Task: estimate the r²SCAN result for K<sub>5</sub>Na<sub>2</sub>LiSi<sub>8</sub> (space group P2<sub>1</sub>, No. 4).
Answer: formation energy -0.12 eV atom⁻¹

Task: estimate the r²SCAN+rVV10 result for TlLaSe2 (space group R-3m).
Answer: formation energy -1.65 eV atom⁻¹

Task: estimate the r²SCAN result for Zr3B4N (space group R-3m).
Answer: formation energy -1.25 eV atom⁻¹

Q: What does PBE0 give for hafnium pyrophosphate (space group P-1, No. 2)?
A: The formation energy is -2.81 eV atom⁻¹.

Q: What does r²SCAN give for SiPS (space group Pbam, No. 55)?
A: The formation energy is -0.38 eV atom⁻¹.

Q: What does r²SCAN give for Al<sub>3</sub>B<sub>8</sub> (space group Cmmm, No. 65)?
A: The formation energy is -0.01 eV atom⁻¹.

Q: What does r²SCAN give for LuSn<sub>3</sub> (space group Cmcm, No. 63)?
A: The formation energy is -0.36 eV atom⁻¹.
Experiment gives LuSn3 (Pm-3m) a formation enthalpy of -156.5 kJ/mol (e.m.f.).

Q: What does r²SCAN+U give for Li2NiFeO4 (space group P2/m)?
A: The formation energy is -1.69 eV atom⁻¹.

Task: estimate the r²SCAN result for Sc<sub>4</sub>BiS<sub>2</sub> (space group Cmcm, No. 63).
Answer: formation energy -1.49 eV atom⁻¹

Task: estimate the r²SCAN result for Cu3TiTa3O11 (space group Cc).
Answer: formation energy -2.43 eV atom⁻¹

Q: What does r²SCAN give for LuGaAl (space group P-6m2, No. 187) (NSP calculation)?
A: The formation energy is -0.58 eV atom⁻¹.

Q: What does r²SCAN give for La<sub>2</sub>HfO<sub>5</sub> (space group Pnma, No. 62)?
A: The formation energy is -3.77 eV atom⁻¹.

Task: estimate the r²SCAN+rVV10 result for CdBe<sub>4</sub>Se<sub>5</sub> (space group I-4m2, No. 119).
Answer: formation energy -0.86 eV atom⁻¹

Task: estimate the HSE06 result for Bi<sub>3</sub>CdGe<sub>3</sub>As<sub>5</sub>O<sub>24</sub> (space group P3, No. 143).
Answer: formation energy -1.38 eV atom⁻¹

Task: estimate the r²SCAN result for Be<sub>2</sub>PtO<sub>3</sub> (space group P4<sub>2</sub>/mmc, No. 131).
Answer: formation energy -2.02 eV atom⁻¹

Task: estimate the r²SCAN result for Ti<sub>2</sub>TaWN<sub>4</sub> (space group P-6m2, No. 187).
Answer: formation energy -1.31 eV atom⁻¹